Computed values

1. HgTe (mercury(II) telluride) (Cmce): r²SCAN+rVV10 density ρ 8.48 g/cm3, signed distance to the hull of all other phases (positive above) 72 meV/atom, atomization energy per atom 1.71 eV atom⁻¹ [measured: HgTe (F-43m): density = 8.17 g/cm³, cohesive energy = 1.6 eV per atom (298 K)]
2. Hf2LaO6Rb (Pmc2_1): HSE06 calculated minimum vertical gap between the valence and conduction bands 5.41 eV
3. Be2CsKO3 (Fmm2): r2SCAN V/N 16.3 Å3/atom
4. FMgSbSr (P4/nmm): r2SCAN E_f -2.15 eV atom⁻¹